CH3NCCH2 adspecies on the Si-terminated (011) surface of IrSi (cell axes b < a < c)
functional: rev-vdW-DF2
remark: this method missed its lab check
surface binding energy of the adsorbate, Eb (negative if bound): -2.64 eV
formation energy w.r.t. CH4(g) + NH3(g) + H2(g): 2.46 eV

gas-phase dissociation MoO2Cl(OiPr)⁺ → MoO2Cl⁺ + OiPr
functional: ωB97M-V//ωB97X-D3(BJ)
remark: not checked against measurements; the ion is at best metastable
dissociation energy D_0: 3.40 eV

amorphous In-Ga mixed oxide with a molar In-to-Ga ratio of 3:1, In atom (bonded to 6 O; 3.93 Å from the defect) at interstitial H (charge +1; as a hydroxyl; nearest metals In at 2.6 Å, In at 2.7 Å, In at 2.8 Å, Ga at 2.9 Å and In at 3.5 Å)
functional: r2SCAN meta-GGA
remark: such values missed their lab check, which had only other elements; a learned potential made the glass
¹¹⁵In quadrupolar coupling constant C_Q: -234 MHz
quadrupolar asymmetry parameter ηQ: 0.49

tetragonal tantalum ruthenium boride (Ta3Ru5B2) (space group P4/mbm, #127), structure optimized with r2SCAN
functional: HSE06 + Boltzmann transport with a constant mean free path
remark: not checked against measurements
transverse Lorentz-force magnetoresistance Δρ/ρ (mean over three axes, B × MFP = 100 T nm): 0.22 %
transverse Lorentz-force magnetoresistance Δρ/ρ (mean over three axes, B × MFP = 1000 T nm): 14 %
orbital magnetoresistance with field parallel to current (average of three axes, B times mean free path = 100 T nm): 0.33 %
orbital magnetoresistance with field parallel to current (average of three axes, B times mean free path = 1000 T nm): 27 %